| formula | space group | system | method | remark | result |
|---|---|---|---|---|---|
| tetragonal ZnNa<sub>2</sub>O<sub>2</sub> | I4/mmm | - | DFT-PBEsol | doubtful | hole effective mass (harmonic mean over directions) 1.924 mₑ |
| monoclinic Sn<sub>3</sub>InLu<sub>2</sub>O<sub>6</sub> | C2/m | -2% (010) biaxial strain | DFT-r2SCAN | - | lattice parameter a 5.658 Å; lattice parameter b 10.17 Å; c lattice constant 6.919 Å; calculated density 7.951 g/cc; mean nearest-neighbor separation 2.202 Å; distance from oxygen to the closest atom in its first coordination shell 2.164 Å |
| trigonal TaAl<sub>2</sub>C<sub>3</sub> | P-3m1 | +1% (10-10) biaxial strain | DFT-HSE06 | - | V/N 10.4 Å³/atom |
| tetragonal Na<sub>3</sub>H<sub>2</sub>At | I4/mmm | - | MS-PBEl | - | m<sub>e</sub>* 0.47 mₑ |
| tetragonal Na<sub>2</sub>CsSbO<sub>4</sub> | I-42m | - | DFT (LDA) | - | E<sub>f</sub> -1.83 eV/atom |
| trigonal Zn<sub>2</sub>CdSrSi<sub>2</sub> | P-3m1 | - | DFT-PBEsol | - | elastic stiffness coefficient c<sub>33</sub> 64.25 GPa; elastic stiffness coefficient c<sub>44</sub> 12.07 GPa; orientationally averaged unscreened plasma frequency 3.177 eV; bare in-plane plasma frequency ω<sub>p</sub>,ab 3.391 eV; c-axis Drude plasma frequency 2.700 eV; direction-averaged ρλ 31.58 10⁻¹⁶ Ω m² |
| rhombohedral In<sub>4</sub>S<sub>3</sub> | R-3m | - | PET-MAD-S 1.6 (machine-learned potential) | without LO-TO splitting | top zone-centre optical mode 175 1/cm |
| tetragonal Ag<sub>4</sub>Rb<sub>2</sub>KCsTe<sub>4</sub> | I4mm | - | ωB97X | - | calculated direct band gap 5.469 eV |
| Pt2 S1 Se1 Te2 | Cm, no. 8 | - | rVV10 | - | average DOS within approximately ±0.4 eV of the Fermi level 0.340 states/eV per atom |
| orthorhombic V<sub>3</sub>C<sub>2</sub>N | Immm | - | DFT-PBEsol | - | E<sub>f</sub> -0.76 eV/atom |
| tetragonal Hg<sub>2</sub>Cd<sub>3</sub>SeTe<sub>4</sub> | I-4m2 | - | r2SCAN+rVV10 | - | m<sub>e</sub>* 0.04 mₑ |
| trigonal PbSi<sub>5</sub>C<sub>6</sub> | P31m | - | DFT-PBEsol | - | V/N 11.4 Å³/atom |
| monoclinic Tl<sub>3</sub>InP<sub>2</sub>Bi<sub>2</sub> | C2 | - | PET-OMAD-S (machine-learned potential) | - | V/N 32.4 Å³/atom |
| InSnBr3 | C2/m | - | DFT-r2SCAN | - | hole effective mass (harmonic mean over directions) 0.600 mₑ; highest phonon frequency at q = 0 for the cell used in the calculation 178.0 1/cm |
| rhombohedral ZnMgO<sub>2</sub> | R3m | -1% (0001) biaxial strain | DFT (LDA) | - | strain-induced change in total energy 2.333 meV atom⁻¹; avg. in-plane stress (+ = tension) -2.716 GPa |
| hexagonal RhLaP | P-6m2 | - | PET-OMAD-S (machine-learned potential) | without LO-TO splitting | top zone-centre optical mode 294 1/cm |